First-principles data

When polar orthorhombic (Pca21) HfO2 with Zr on 25% of the cation sites, with the dopants filling adjacent cation planes in turn, normal to the polar phase's a axis (stress-free, Hf24Zr8O64 cell, single domain, axis 1 the long one and 3 along the polarization as counted from fluorite) is calculated with LDA (remark: not checked against measurements), the stiffness matrix element C44 is 94 GPa, the stiffness matrix element C55 is 101 GPa and the stiffness matrix element C66 is 142 GPa. When an O atom (neighbours Zn at 1.85 Å (which has 3 O), Ga at 1.86 Å (4 O), In at 2.19 Å (5 O)) in amorphous InGaZnO4 of low density (4.75 g/cm³) (defect-free, quenched sample 1, 1 eV broadening, energy scale calibrated to ZnO's measured peak) is calculated with LAK with a full core hole on r2SCAN geometries (remark: not checked against measurements; a learned potential made the glass), the O K-edge absorption cross section at the 1st of 4 peaks is 1.23 Mb, the peak absorption cross section at the oxygen K edge (2nd peak out of 4) is 0.74 Mb, the O K-edge NEXAFS cross section at the 3rd of 4 maxima is 0.56 Mb and the O K-edge XAS peak cross-section (peak 4 of 4) is 0.44 Mb. When the gas-phase reaction HfCpCl3 + cyclo[CH2SiH2CH2SiH2] → Hf(CH2SiH2CH2SiH2Cl)CpCl2 (second reactant: a molecular model of a carbosilane ring of two Si; surface modeled: a low-k organosilicate) is calculated with PW6B95-D3(BJ)//ωB97X-D3(BJ) (remark: not checked against measurements), the ΔH of reaction at 298 K is -8.5 kJ mol⁻¹. We ran harmonic transition-state theory on RPBE//rev-vdW-DF2 on splitting of chemisorbed MoOI3 into adsorbed MoOI2 and an iodine adatom on Si-terminated Mo3Si(110) and found that its log10 k_f(200 °C) in s⁻¹ is 13.0, its log10 k_f(300 °C) in s⁻¹ is 13.1, its log10 k_f(400 °C) in s⁻¹ is 13.1 and its log10 of the reverse rate constant in s⁻¹ at 300 °C, per site at unit coverages is 8.6. We ran rev-vdW-DF2 on BF(a) + H(a) → HF(a) + B(a) on Ir(211) (remark: not checked against measurements) and found that its reaction energy with each species adsorbed separately is 1.80 eV. We ran HSE06-D3(BJ)//r2SCAN+rVV10 on the reaction Ge2H6(g) → Ge2H5* + H* (dissociative adsorption) at two neighbouring atoms of a step's edge (bare Si and bare Si) on H-covered Si(001)-(2×1) with unrebonded SB step edges, apart from the reacting sites (4.73 nm² simulation cell) (remark: r2SCAN+rVV10 missed its lab check on barriers; a barrierless path may exist; a spin crossing wasn't calculated) and found that its E_a from the adsorbed state is 0.12 eV, its ΔE_TS with reactants at infinite separation as reference is -0.45 eV, its reverse barrier height E_b,rev is 2.40 eV and its ΔE‡_overall, largest rise from any state to a subsequent one is 0.12 eV. We ran HSE06 ΔSCF on an O atom (bonded to 2 Al at 1.75 to 1.78 Å and 1 Zn at 1.97 Å; 0.2 Å into the amorphous InGaZn4O7 from the interface) in a stack of all-amorphous Al2O3-on-InGaZn4O7 stack (remark: atoms' shifts narrowly missed their lab check; one small model of the interface) and found that its E_B − ⟨E_B⟩ for O 1s (average taken inside the amorphous InGaZn4O7) is 0.33 eV. We ran HSE06 on r2SCAN+rVV10 geometries on the 180° domain wall on (31-40) in wurtzite CuI (an IDB* with a kink every 3½ cells, whose step moves those kinks, at -3% biaxial strain across the polar axis) (remark: not checked against measurements; a lower form on the path isn't counted) and found that its domain wall energy per unit area is 66.8 mJ/m² and its energy barrier for domain-wall motion by one step, per unit area is 30.3 mJ/m². We ran LC-ωPBE-D3(BJ)/SMD//B3LYP-D4 on Si–Ge scission by OH⁻(aq) in SiGe underneath its native oxide (cluster model: Si(OSiH3)3-GeH3) (3 added explicit waters, c(etchant) = 1 mol/L, along the associative path) (remark: this method missed its lab check; ωB97M-V's barriers for Ge and SiGe are far above those from measured etch rates) and found that its overall free-energy barrier ΔG‡ (25 °C, largest climb from the reactants or any earlier minimum) is 52.0 kJ mol⁻¹ and its log10 of the pseudo-first-order Eyring rate constant per bond in s⁻¹ at 25 °C and 1 mol/L etchant is 3.7. When one Y atom on free-standing graphene with a 555-777 divacancy is calculated with r2SCAN+rVV10 (remark: this method missed its lab check; an electronic state is unsure), the adsorption energy at the most stable site, relative to the isolated atom (positive = bound) is 4.18 eV, the energy of the transition state for crossing the sheet, with the free atom as zero is 2.05 eV, the ΔE at the most stable site vs. bulk Y is 0.16 eV, the energy of the penetration transition state referenced to bulk Y is 6.38 eV, the most favorable site energy, adatom on the perfect sheet as reference is -2.43 eV and the saddle-point energy for permeation through the sheet, relative to an adatom on the pristine sheet is 3.80 eV. We ran harmonic transition-state theory on RPBE//rev-vdW-DF2 on CH2N* → HCN* + H* on Mo(110) and found that its log10 k_f(200 °C) in s⁻¹ is 9.3, its log10 k_f(300 °C) in s⁻¹ is 9.9, its log10 k_f(400 °C) in s⁻¹ is 10.4 and its log10 of the reverse rate constant in s⁻¹ at 300 °C, per site at unit coverages is 3.7. We ran PBE0-D3(BJ) on the gas-phase reaction HfCl(OiPr)3 → HfCl(OiPr)2 + OiPr and found that its initial-state Hf-O bond length for the ligand that is lost is 1.899 angstrom, its summed Wiberg-Mayer bond order to the departing ligand is 1.03, its relaxed force constant of the cleaved bond, before cleavage is 416 N/m, its q_Bader(LG), reactant (LG = leaving group) is -0.64 e and its electronic dissociation energy to unrelaxed fragments is 528 kJ mol⁻¹. When the gas-phase ligand exchange PtCl2(CO)2 + SiH(CH3)3 → PtHCl(CO)2 + SiCl(CH3)3 is calculated with PBE0-D3(BJ)//ωB97X-D3(BJ) (remark: not checked against measurements), the ΔH of reaction at 298 K is -89.9 kJ mol⁻¹. When an O atom (bonded to 2 In, 1 Ga and 1 Zn at 1.89 to 2.18 Å) in amorphous In-Ga-Zn oxide (In:Ga:Zn = 2:1:2) (defect-free, quenched sample 1) is calculated with r2SCAN (remark: such values missed their lab check; a learned potential made the glass), the ¹⁷O quadrupolar coupling constant C_Q is -1.41 MHz and the EFG asymmetry parameter η is 0.32. When the aqueous-phase reaction between H2O2 and GeH(SiH3)3 forming H2O and GeH(SiH3)2(OSiH3) (undissociated solutes at 1 mol L⁻¹ in pure water, no explicit solvent molecules) is calculated with LC-ωPBE-D3(BJ)/SMD//B3LYP-D4 (remark: checked against only a few measurements), the Gibbs free energy of reaction at 25 °C is -403.6 kJ mol⁻¹. When the reaction Ge-O-H* + HfCl4 → Ge-O-HfCl3* + HCl (next cycle's ligand exchange; following O-H* + GeCl4 → O-GeCl3* + HCl and then O-GeCl3* + H2O → O-GeCl2(OH)* + HCl and then O-GeCl2(OH)* + H2O → O-GeCl(OH)2* + HCl and then O-GeCl(OH)2* + H2O → O-Ge(OH)3* + HCl; the grafted Ge is bonded to one O of the surface) on α-cristobalite SiO2(101) with 4.9 Q3 silanols (single Si-OH) per nm² (1.63 nm² simulation cell) is calculated with transition-state theory on HSE06-D3(BJ)//r2SCAN+rVV10 (remark: r2SCAN+rVV10 missed its lab check on barriers; the products lie above the transition state), the lg(k/s⁻¹), adsorbed state → TS, at 100 °C is 1.9, the lg(k/s⁻¹), adsorbed state → TS, at 200 °C is 4.3, the lg(k/s⁻¹), adsorbed state → TS, at 300 °C is 5.9 and the lg(k/s⁻¹), adsorbed state → TS, at 400 °C is 7.0. We ran r2SCAN+rVV10 on 2L WSe2 (R-type, AbA BcB → AbA CaC sliding) (site order: bottom to top, uppercase = anion) (remark: not checked against measurements) and found that its E_DW (shear wall, FK model) is 0.904 eV/nm, its tensile domain wall energy γ_DW from the Frenkel-Kontorova model is 1.426 eV/nm and its domain wall width w_tensile (FK model) is 7.03 nm. When the complex of one H2O molecule with a free-standing hexagonal BN monolayer whose pore (one missing six-atom ring) is lined by 6 H atoms, one per rim atom (TS geometry for crossing the membrane) is calculated with r2SCAN+rVV10, the highest harmonic vibrational frequency of the guest (sheet fixed) is 3870 cm⁻¹, the harmonic wavenumber ν̃ of the 2nd highest guest mode (rigid membrane) is 3760 cm⁻¹, the harmonic vib. freq. of the guest (3rd highest, fixed host) is 1609 cm⁻¹, the 4th highest harmonic wavenumber of the guest species (membrane atoms fixed) is 366 cm⁻¹, the 5th highest harmonic wavenumber of the guest species (membrane atoms fixed) is 346 cm⁻¹ and the 6th highest harmonic wavenumber of the guest species (membrane atoms fixed) is 302 cm⁻¹. When boron-doped Al0.67Sc0.33N, rocksalt phase, doping level 2.08% of cation sites (zero stress, one Al31Sc16BN48 special quasirandom structure (SQS)) is calculated with r2SCAN (remark: the same calculation in r2SCAN+rVV10 missed its lab check), the relative energy (wurtzite phase = 0) is 155.2 meV per formula unit. When the isolated neutral Mg–Hg diatomic system (lowest state found, E(AB) − E(A) − E(B)) is calculated with scalar-relativistic ωB97M-V (remark: not checked against measurements), the interaction potential at an internuclear distance of 0.6 Å is 800.8 eV, the interaction potential at an internuclear distance of 0.7 Å is 476.7 eV, the interaction potential at an internuclear distance of 0.8 Å is 298.8 eV, the interaction potential at an internuclear distance of 0.9 Å is 193.2 eV, the interaction potential at an internuclear distance of 1 Å is 125.6 eV and the interaction potential at an internuclear distance of 1.1 Å is 82.34 eV. When the reaction BH3(g) → BH2* + H* (dissociative adsorption) at the two atoms of one dimer (bare Ge and bare Ge) on clean strained Ge(001)-(2×1), ε_∥ = −1.5% (2.48 nm² simulation cell) is calculated with r2SCAN+rVV10 (remark: other bonds change too), the ZPE contribution to the overall reaction energy, from the separated reactants to the product is 0.06 eV. When a B atom occupying a Si lattice site (BSi) in CaF2-type cobalt disilicide is calculated with PBEsol (remark: not checked against measurements), the V_rel is -5.6 Å^3, the formation energy sensitivity to equibiaxial tensile strain in the (001) plane, ∂E_form/∂ε is 53 meV/% and the strain coefficient of the formation energy for uniaxial stress along [100], tension positive is 16 meV/%. We ran DD-PBE0 on r2SCAN geometries on Cu interstitial in a-Ga2O3 (average of the lowest-energy sites of the cells) (remark: not checked against measurements; a learned potential made the glass) and found that its (+/2+) level relative to the valence band maximum is 3.44 eV. When gaseous borazine is calculated with ωB97M-V//ωB97X-D3(BJ), the ionisation energy (vertical) is 10.35 eV and the ionization energy (adiabatic) is 9.95 eV. We ran PBEsol on Mo_3 cluster on monolayer MoS2 (lowest-energy structure found, unreacted with the surface) (remark: the same calculation in r2SCAN+rVV10 missed its lab check; rests on an intact structure that is metastable against reacting with the surface; the flat form isn't level) and found that its energy cost of splitting off one atom as an isolated adatom is 2.99 eV. We ran LDA on r2SCAN+rVV10 geometries on a freestanding (-101)-oriented monoclinic ZrO2 (P21/c) thin film with a thickness of 6 cation layers (clean slab) (remark: not checked against measurements) and found that its E_surf (mean of both faces) is 1.46 J/m², its relative energy ΔE referenced to monoclinic P21/c bulk is 537.4 meV per cation and its magnitude of the vacuum-level offset between the two faces is 0.00 eV. We ran r2SCAN+rVV10 on the band of the rock of CH3 bonded to N (the 2nd highest in wavenumber of 3 such; one mode per cell) at the reacting site after the step O-H* + SiMe2(NMe2)2 → O-SiMe2(NMe2)* + HNMe2 on hydroxylated m-HfO2(-111) with 2.3 terminal and 2.3 bridging OH groups per nm² (slab model with a cell area of 1.3 nm²) (remark: such values missed their lab check in r2SCAN+rVV10; the product may have lower forms) and found that its harmonic wavenumber is 1186 cm⁻¹ and its harmonic vibrational frequency upon H-to-D isotopic substitution is 970 cm⁻¹. When the gas-phase reaction In(dmp)3 → In(dmp)2 + dmp (dmp: 3-dimethylaminopropyl) is calculated with a collision-limit estimate on PBE0-D3(BJ) (remark: not checked against measurements), the log10(k∞,max/s⁻¹) at 200 °C is -6.1, the log10(k∞,max/s⁻¹) at 300 °C is -1.2 and the log10(k∞,max/s⁻¹) at 400 °C is 2.3. When the I1 stacking fault on (0001) in Zr (space group P63/mmc) (under 3% tensile strain along the plane's normal, counting the work against that constant stress) is calculated with RPBE on r2SCAN geometries (remark: not checked against measurements), the fault energy per unit area is 136 mJ/m². When an O atom (bonded to 1 In and 3 Zn at 1.92 to 2.58 Å) in amorphous ternary oxide containing indium and zinc in a mole ratio of 1 to 3 (quenched sample no. 1, free of defects) is calculated with LAK on r2SCAN geometries (remark: such values missed their lab check; a learned potential made the glass), the ¹⁷O quadrupolar coupling constant C_Q is 3.67 MHz. We ran HSE06 + Boltzmann transport with a constant mean free path on Cu3Sn (space group P63/mmc) (r2SCAN structure) (remark: the same calculation in r2SCAN missed its lab check) and found that its apparent carrier concentration from the magnitude of the mean Hall coefficient at 295 K is 3.79 ×10²² cm⁻³ and its Hall mobility μ_H at 295 K per nanometer of mean free path is 1.65 cm2/V·s. We ran r2SCAN-D4//ωB97X-D3(BJ) on the gas-phase dissociative electron attachment e⁻ + Cr(acac)3 → Cr(acac)2⁻ + acac (acac: acetylacetonato) (remark: not checked against measurements) and found that its 0 K thermochemical threshold energy is 3.13 eV.